First-principles data

Calculations on [PbBr(H2O)4]⁺ dissolved in water (roughly square pyramidal, singlet) with B3LYP-D4/C-PCM with no outer waters yield a bond length from Pb to Br of 2.899 Å, a shortest bond length from Pb to water of 2.533 Å and a longest bond length from Pb to water of 2.724 Å.